Simulation summary

a learned potential, on slabs that it relaxed and DFT didn't gives CaNiO₇P₂ in P-1 an average surface energy of the equilibrium crystal shape from slabs relaxed with a machine-learned potential rather than DFT of 0.65 J/m², a Wulff area fraction of the main facet family from slabs relaxed with a machine-learning potential but not with DFT of 27 %, a flatness of the Wulff construction from slabs optimized with a machine-learned interatomic potential and not with DFT of 1.39, an elongation of the equilibrium crystal shape from slabs relaxed with a machine-learned potential rather than DFT of 1.09 and a sphericity of the equilibrium crystal shape from slabs relaxed with a machine-learning potential rather than DFT of 0.86.
a learned potential, on slabs that it relaxed and DFT didn't gives cryolite-type sodium hexafluoroyttrate an average surface energy of the equilibrium crystal shape from slabs relaxed with a machine-learned potential rather than DFT of 0.44 J/m², a Wulff area fraction of the main facet family from slabs relaxed with a machine-learning potential but not with DFT of 21 %, a flatness of the Wulff construction from slabs optimized with a machine-learned interatomic potential and not with DFT of 1.06, an elongation of the equilibrium crystal shape from slabs relaxed with a machine-learned potential rather than DFT of 1.098 and a sphericity of the equilibrium crystal shape from slabs relaxed with a machine-learning potential rather than DFT of 0.95.
a learned potential, on slabs that it relaxed and DFT didn't predicts that corundum-type Mg4Ta2O9 in P-3c1 has an average surface energy of the equilibrium crystal shape from slabs relaxed with a machine-learned potential rather than DFT of 1.39 J/m², a Wulff area fraction of the main facet family from slabs relaxed with a machine-learning potential but not with DFT of 45 %, a flatness of the Wulff construction from slabs optimized with a machine-learned interatomic potential and not with DFT of 1.044, an elongation of the equilibrium crystal shape from slabs relaxed with a machine-learned potential rather than DFT of 1 and a sphericity of the equilibrium crystal shape from slabs relaxed with a machine-learning potential rather than DFT of 0.92.
a learned potential, on slabs that it relaxed and DFT didn't gives NiSrZn in C2/m an average surface energy of the equilibrium crystal shape from slabs relaxed with a machine-learned potential rather than DFT of 0.81 J/m², a Wulff area fraction of the main facet family from slabs relaxed with a machine-learning potential but not with DFT of 30 %, a flatness of the Wulff construction from slabs optimized with a machine-learned interatomic potential and not with DFT of 1.29, an elongation of the equilibrium crystal shape from slabs relaxed with a machine-learned potential rather than DFT of 1.09 and a sphericity of the equilibrium crystal shape from slabs relaxed with a machine-learning potential rather than DFT of 0.92.
a learned potential, on slabs that it relaxed and DFT didn't gives Ba3Hf2O7 in I4/mmm an average surface energy of the equilibrium crystal shape from slabs relaxed with a machine-learned potential rather than DFT of 1.02 J/m², a Wulff area fraction of the main facet family from slabs relaxed with a machine-learning potential but not with DFT of 46 %, a flatness of the Wulff construction from slabs optimized with a machine-learned interatomic potential and not with DFT of 1.69, an elongation of the equilibrium crystal shape from slabs relaxed with a machine-learned potential rather than DFT of 1 and a sphericity of the equilibrium crystal shape from slabs relaxed with a machine-learning potential rather than DFT of 0.839.
a learned potential, on slabs that it relaxed and DFT didn't gives Ca6Bi3O2 in I4/mmm an average surface energy of the equilibrium crystal shape from slabs relaxed with a machine-learned potential rather than DFT of 0.65 J/m², a Wulff area fraction of the main facet family from slabs relaxed with a machine-learning potential but not with DFT of 37 %, a flatness of the Wulff construction from slabs optimized with a machine-learned interatomic potential and not with DFT of 1.423, an elongation of the equilibrium crystal shape from slabs relaxed with a machine-learned potential rather than DFT of 1 and a sphericity of the equilibrium crystal shape from slabs relaxed with a machine-learning potential rather than DFT of 0.90.
a learned potential, on slabs that it relaxed and DFT didn't gives Au₂O₈Sr₅ in I4/mmm an average surface energy of the equilibrium crystal shape from slabs relaxed with a machine-learned potential rather than DFT of 1.03 J/m², a Wulff area fraction of the main facet family from slabs relaxed with a machine-learning potential but not with DFT of 78 %, a flatness of the Wulff construction from slabs optimized with a machine-learned interatomic potential and not with DFT of 1.5, an elongation of the equilibrium crystal shape from slabs relaxed with a machine-learned potential rather than DFT of 1 and a sphericity of the equilibrium crystal shape from slabs relaxed with a machine-learning potential rather than DFT of 0.88.
a learned potential, on slabs that it relaxed and DFT didn't gives AuCaGe in Pnma an average surface energy of the equilibrium crystal shape from slabs relaxed with a machine-learned potential rather than DFT of 1.07 J/m², a Wulff area fraction of the main facet family from slabs relaxed with a machine-learning potential but not with DFT of 34 %, a flatness of the Wulff construction from slabs optimized with a machine-learned interatomic potential and not with DFT of 1.187, an elongation of the equilibrium crystal shape from slabs relaxed with a machine-learned potential rather than DFT of 1.13 and a sphericity of the equilibrium crystal shape from slabs relaxed with a machine-learning potential rather than DFT of 0.94.
a learned potential, on slabs that it relaxed and DFT didn't gives IrTe₃Y₄ in Cmmm an average surface energy of the equilibrium crystal shape from slabs relaxed with a machine-learned potential rather than DFT of 0.77 J/m², a Wulff area fraction of the main facet family from slabs relaxed with a machine-learning potential but not with DFT of 55 %, a flatness of the Wulff construction from slabs optimized with a machine-learned interatomic potential and not with DFT of 1.008, an elongation of the equilibrium crystal shape from slabs relaxed with a machine-learned potential rather than DFT of 1.04 and a sphericity of the equilibrium crystal shape from slabs relaxed with a machine-learning potential rather than DFT of 0.87.
a learned potential, on slabs that it relaxed and DFT didn't gives MAX-phase CGeTi₂ an average surface energy of the equilibrium crystal shape from slabs relaxed with a machine-learned potential rather than DFT of 2.44 J/m², a Wulff area fraction of the main facet family from slabs relaxed with a machine-learning potential but not with DFT of 44.8 %, a flatness of the Wulff construction from slabs optimized with a machine-learned interatomic potential and not with DFT of 1, an elongation of the equilibrium crystal shape from slabs relaxed with a machine-learned potential rather than DFT of 1.27 and a sphericity of the equilibrium crystal shape from slabs relaxed with a machine-learning potential rather than DFT of 0.94.
a learned potential, on slabs that it relaxed and DFT didn't predicts that AuGa₃Y₂ in P3m1 has an average surface energy of the equilibrium crystal shape from slabs relaxed with a machine-learned potential rather than DFT of 1.47 J/m², a Wulff area fraction of the main facet family from slabs relaxed with a machine-learning potential but not with DFT of 28 %, a flatness of the Wulff construction from slabs optimized with a machine-learned interatomic potential and not with DFT of 1.193, an elongation of the equilibrium crystal shape from slabs relaxed with a machine-learned potential rather than DFT of 1 and a sphericity of the equilibrium crystal shape from slabs relaxed with a machine-learning potential rather than DFT of 0.96.
a learned potential, on slabs that it relaxed and DFT didn't predicts that Sr5In2Bi6 in Pbam (face: (0 1 0)) has an average surface energy of the equilibrium crystal shape from slabs relaxed with a machine-learned potential rather than DFT of 0.56 J/m², a Wulff area fraction of the main facet family from slabs relaxed with a machine-learning potential but not with DFT of 35 %, a flatness of the Wulff construction from slabs optimized with a machine-learned interatomic potential and not with DFT of 1.32, an elongation of the equilibrium crystal shape from slabs relaxed with a machine-learned potential rather than DFT of 1.15, a sphericity of the equilibrium crystal shape from slabs relaxed with a machine-learning potential rather than DFT of 0.93 and an area fraction of {010} facets in the Wulff shape (MLIP-relaxed slabs, no DFT relaxation) of 2 %.
a learned potential, on slabs that it relaxed and DFT didn't gives Zr2IrAl3 in P63/mmc an average surface energy of the equilibrium crystal shape from slabs relaxed with a machine-learned potential rather than DFT of 2.126 J/m², a Wulff area fraction of the main facet family from slabs relaxed with a machine-learning potential but not with DFT of 24 %, a flatness of the Wulff construction from slabs optimized with a machine-learned interatomic potential and not with DFT of 1, an elongation of the equilibrium crystal shape from slabs relaxed with a machine-learned potential rather than DFT of 1.14 and a sphericity of the equilibrium crystal shape from slabs relaxed with a machine-learning potential rather than DFT of 0.97.
a learned potential, on slabs that it relaxed and DFT didn't predicts that Ca₂MgSi₂O₇ (dicalcium magnesium disilicate) in P-42₁m has an average surface energy of the equilibrium crystal shape from slabs relaxed with a machine-learned potential rather than DFT of 1.246 J/m², a Wulff area fraction of the main facet family from slabs relaxed with a machine-learning potential but not with DFT of 44 %, a flatness of the Wulff construction from slabs optimized with a machine-learned interatomic potential and not with DFT of 1.42, an elongation of the equilibrium crystal shape from slabs relaxed with a machine-learned potential rather than DFT of 1 and a sphericity of the equilibrium crystal shape from slabs relaxed with a machine-learning potential rather than DFT of 0.94.
a learned potential, on slabs that it relaxed and DFT didn't gives Ga₂La₃Zn₃ in Cmcm an average surface energy of the equilibrium crystal shape from slabs relaxed with a machine-learned potential rather than DFT of 1.12 J/m², a Wulff area fraction of the main facet family from slabs relaxed with a machine-learning potential but not with DFT of 27 %, a flatness of the Wulff construction from slabs optimized with a machine-learned interatomic potential and not with DFT of 1.103, an elongation of the equilibrium crystal shape from slabs relaxed with a machine-learned potential rather than DFT of 1.08 and a sphericity of the equilibrium crystal shape from slabs relaxed with a machine-learning potential rather than DFT of 0.95.
a learned potential, on slabs that it relaxed and DFT didn't predicts that ordered Hg₀.₈Cd₀.₂Te₀.₂S₀.₈ in I-4m2 (face: (1 1 10)) has an average surface energy of the equilibrium crystal shape from slabs relaxed with a machine-learned potential rather than DFT of 0.341 J/m², a Wulff area fraction of the main facet family from slabs relaxed with a machine-learning potential but not with DFT of 41 %, a flatness of the Wulff construction from slabs optimized with a machine-learned interatomic potential and not with DFT of 1.47, an elongation of the equilibrium crystal shape from slabs relaxed with a machine-learned potential rather than DFT of 1, a sphericity of the equilibrium crystal shape from slabs relaxed with a machine-learning potential rather than DFT of 0.89 and a {1 1 10} share of the equilibrium crystal shape's surface, from slabs relaxed with a machine-learned potential rather than DFT of 41 %.
a learned potential, on slabs that it relaxed and DFT didn't gives farringtonite trimagnesium phosphate in P2₁/c an average surface energy of the equilibrium crystal shape from slabs relaxed with a machine-learned potential rather than DFT of 0.96 J/m², a Wulff area fraction of the main facet family from slabs relaxed with a machine-learning potential but not with DFT of 45 %, a flatness of the Wulff construction from slabs optimized with a machine-learned interatomic potential and not with DFT of 1, an elongation of the equilibrium crystal shape from slabs relaxed with a machine-learned potential rather than DFT of 1.351 and a sphericity of the equilibrium crystal shape from slabs relaxed with a machine-learning potential rather than DFT of 0.91.
a learned potential, on slabs that it relaxed and DFT didn't gives Cu₂MgSiTe₄ in I-42m (face: (1 0 1)) an average surface energy of the equilibrium crystal shape from slabs relaxed with a machine-learned potential rather than DFT of 0.51 J/m², a Wulff area fraction of the main facet family from slabs relaxed with a machine-learning potential but not with DFT of 29 %, a flatness of the Wulff construction from slabs optimized with a machine-learned interatomic potential and not with DFT of 1.355, an elongation of the equilibrium crystal shape from slabs relaxed with a machine-learned potential rather than DFT of 1, a sphericity of the equilibrium crystal shape from slabs relaxed with a machine-learning potential rather than DFT of 0.94 and an area fraction of {101} facets in the Wulff shape (MLIP-relaxed slabs, no DFT relaxation) of 29 %.
a learned potential, on slabs that it relaxed and DFT didn't gives Ga₃MnRu₄ in I4/mmm (face: (1 0 0)) an average surface energy of the equilibrium crystal shape from slabs relaxed with a machine-learned potential rather than DFT of 2.55 J/m², a Wulff area fraction of the main facet family from slabs relaxed with a machine-learning potential but not with DFT of 43 %, a flatness of the Wulff construction from slabs optimized with a machine-learned interatomic potential and not with DFT of 1, an elongation of the equilibrium crystal shape from slabs relaxed with a machine-learned potential rather than DFT of 1, a sphericity of the equilibrium crystal shape from slabs relaxed with a machine-learning potential rather than DFT of 0.96 and an area fraction of {100} facets in the Wulff shape (MLIP-relaxed slabs, no DFT relaxation) of 24 %.
a learned potential, on slabs that it relaxed and DFT didn't predicts that defect chalcopyrite ZnGa2Te4 in I-4 has an average surface energy of the equilibrium crystal shape from slabs relaxed with a machine-learned potential rather than DFT of 0.57 J/m², a Wulff area fraction of the main facet family from slabs relaxed with a machine-learning potential but not with DFT of 43 %, a flatness of the Wulff construction from slabs optimized with a machine-learned interatomic potential and not with DFT of 1, an elongation of the equilibrium crystal shape from slabs relaxed with a machine-learned potential rather than DFT of 1.02 and a sphericity of the equilibrium crystal shape from slabs relaxed with a machine-learning potential rather than DFT of 0.95.
a learned potential, on slabs that it relaxed and DFT didn't gives Al₂IrO₆ in P4₂/mnm an average surface energy of the equilibrium crystal shape from slabs relaxed with a machine-learned potential rather than DFT of 1.392 J/m², a Wulff area fraction of the main facet family from slabs relaxed with a machine-learning potential but not with DFT of 61 %, a flatness of the Wulff construction from slabs optimized with a machine-learned interatomic potential and not with DFT of 1, an elongation of the equilibrium crystal shape from slabs relaxed with a machine-learned potential rather than DFT of 1.76 and a sphericity of the equilibrium crystal shape from slabs relaxed with a machine-learning potential rather than DFT of 0.87.
a learned potential, on slabs that it relaxed and DFT didn't predicts that TlMo6O17 in P-3m1 has an average surface energy of the equilibrium crystal shape from slabs relaxed with a machine-learned potential rather than DFT of 0.51 J/m², a Wulff area fraction of the main facet family from slabs relaxed with a machine-learning potential but not with DFT of 47 %, a flatness of the Wulff construction from slabs optimized with a machine-learned interatomic potential and not with DFT of 2.11, an elongation of the equilibrium crystal shape from slabs relaxed with a machine-learned potential rather than DFT of 1 and a sphericity of the equilibrium crystal shape from slabs relaxed with a machine-learning potential rather than DFT of 0.80.
a learned potential, on slabs that it relaxed and DFT didn't gives GaRbSe₂ in C2/c an average surface energy of the equilibrium crystal shape from slabs relaxed with a machine-learned potential rather than DFT of 0.23 J/m², a Wulff area fraction of the main facet family from slabs relaxed with a machine-learning potential but not with DFT of 47 %, a flatness of the Wulff construction from slabs optimized with a machine-learned interatomic potential and not with DFT of 1.03, an elongation of the equilibrium crystal shape from slabs relaxed with a machine-learned potential rather than DFT of 2.66 and a sphericity of the equilibrium crystal shape from slabs relaxed with a machine-learning potential rather than DFT of 0.823.
a learned potential, on slabs that it relaxed and DFT didn't predicts that K₂Nb₂O₇Sr in I4/mmm (face: (0 0 1)) has an average surface energy of the equilibrium crystal shape from slabs relaxed with a machine-learned potential rather than DFT of 0.55 J/m², a Wulff area fraction of the main facet family from slabs relaxed with a machine-learning potential but not with DFT of 61 %, a flatness of the Wulff construction from slabs optimized with a machine-learned interatomic potential and not with DFT of 2.86, an elongation of the equilibrium crystal shape from slabs relaxed with a machine-learned potential rather than DFT of 1, a sphericity of the equilibrium crystal shape from slabs relaxed with a machine-learning potential rather than DFT of 0.74 and an area fraction of {001} facets in the Wulff shape (MLIP-relaxed slabs, no DFT relaxation) of 61.4 %.